Calculated properties

SCAN run on NaGeP (space group R3m), neutral Na interstitial, 48-atom cell finished: calculated maximum bandgap in the neighbourhood of the Fermi energy = 0.865 eV, calculated HOMO-LUMO gap = 0.000 eV
HISS run on hexagonal tungsten disilicide (space group P6222) finished: calculated maximum bandgap in the neighbourhood of the Fermi energy = 0.490 eV, calculated HOMO-LUMO gap = 0.490 eV; vs measured: WSi2 (hexagonal, P6222): band gap 0.4 eV (film, from temperature dependence of resistivity, resistivity versus temperature)